Calculated properties

When the aqueous oxidation of the Si-H bond of SiH(OH)2-H by H2O2 (3 further explicit waters, etchant at 1 mol/L, an alternative to the lowest path found, multistep oxidation) is calculated with DLPNO-CCSD(T)/CBS//B3LYP-D4 plus ωB97M-V/SMD solvation (remark: this method missed its lab check), the ΔG‡ at 25 °C (maximum rise in G from the reactants or any prior minimum) is 125.4 kJ/mol.
When wet-etch cleavage of the Si-C bond of SiF3-CF3 by F⁻ in water (cluster stand-in for an as-deposited or plasma-exposed low-k film) (explicit solvation by 3 further H2O, 1 mol dm⁻³ etchant, by an associative mechanism) is calculated with r²SCAN-D4/SMD//B3LYP-D4 (remark: this method missed its lab check), the ΔG‡ at 25 °C (maximum rise in G from the reactants or any prior minimum) is 113.5 kJ/mol and the log10 of the pseudo-first-order Eyring rate constant per bond in s⁻¹ at 25 °C and 1 mol/L etchant is -7.1.
When F⁻-mediated splitting of Ge(OH)F2-SiH3 (SiGe model cluster) at its Ge–Si bond under aqueous conditions (explicit solvation by 3 further H2O, 1 mol dm⁻³ etchant, by an associative mechanism) is calculated with ωB97M-V/C-PCM//B3LYP-D4 (remark: this method missed its lab check; ωB97M-V's barriers for Ge and SiGe are far above those from measured etch rates), the ΔG‡ at 25 °C (maximum rise in G from the reactants or any prior minimum) is 150.0 kJ/mol and the log10 of the pseudo-first-order Eyring rate constant per bond in s⁻¹ at 25 °C and 1 mol/L etchant is -13.5.
When wet-chemical Si-H bond oxidation by aqueous H2O2 in a Si(GeH3)(SiH3)2-H cluster representing SiGe (microsolvated by 3 additional waters, etchant at 1 mol L⁻¹, alternative to the lowest-energy path found, oxidation in a single step) is calculated with PBE0-D3(BJ)/SMD//B3LYP-D4 (remark: this method missed its lab check), the ΔG‡ at 25 °C (maximum rise in G from the reactants or any prior minimum) is 141.1 kJ/mol.
We ran ωB97M-V/SMD//B3LYP-D4 on the oxidation of the Si–Si bond in the silicon cluster model Si(OH)3-SiH2SiH3 by HO2⁻ in aqueous solution (stepwise oxidative pathway, 1 M etchant, 3 added explicit waters) (remark: this method missed its lab check) and found that its ΔG‡ at 25 °C (maximum rise in G from the reactants or any prior minimum) is 39.2 kJ/mol, its log10 of the pseudo-first-order Eyring rate constant per bond in s⁻¹ at 25 °C and 1 mol/L etchant is 5.9 and its Eyring log(k2/M⁻¹ s⁻¹) per bond at 25 °C and infinite dilution is 9.1.
When H3O⁺-assisted Si–O scission of Si(NH2)(OH)2-OSiH3 (SiON cluster model) by H3PO4 in water (1 M pre-complexed etchant, +3 explicit H2O, associative route) is calculated with r²SCAN-D4/SMD//B3LYP-D4 (remark: this method missed its lab check; B3LYP-D4 and ωB97M-V disagree, so the saddle may be misplaced), the ΔG‡ at 25 °C (maximum rise in G from the reactants or any prior minimum) is 53.5 kJ/mol and the log10 of the pseudo-first-order Eyring rate constant per bond in s⁻¹ at 25 °C and 1 mol/L preassociated etchant is 3.4.
When the aqueous cleavage of the Si-Si bond of SiF2-Si on an edge of a ten-atom cage cut from silicon and capped with H, as on a (100) face (a cluster model of silicon) by water (helped by H3PO4) (3 further explicit waters, etchant at 1 mol/L, associative path) is calculated with LC-ωPBE-D3(BJ)/SMD//B3LYP-D4 (remark: this method missed its lab check), the ΔG‡ at 25 °C (maximum rise in G from the reactants or any prior minimum) is 94.2 kJ/mol and the log10 of the pseudo-first-order Eyring rate constant per bond in s⁻¹ at 25 °C and 1 mol/L etchant is -3.7.
We ran ωB97M-V/SMD//B3LYP-D4 on the aqueous oxidation of the Al-Sb bond of Al(OH)2(H2O)-SbH2 (a cluster model of AlSb) by H2O2 (3 further explicit waters, etchant at 1 mol/L, an alternative to the lowest path found, multistep oxidation) (remark: this method missed its lab check; the metal has fewer neighbors than in many solids, so may react far more easily than its film; the metal may hold too few waters; ωB97M-V's barriers on metals are below measured ones) and found that its ΔG‡ at 25 °C (maximum rise in G from the reactants or any prior minimum) is 52.0 kJ/mol.